Simulation summary

[HSE06@PBE] Sn3GeSi2N8 (space group Imm2), +3.38% shear strain between [001] and [010]: calculated smallest direct gap = 1.993 eV
[DFT (r2SCAN)] silver aluminate (space group R3m), P = 4.5 GPa: mean electron mass = 0.36 electron masses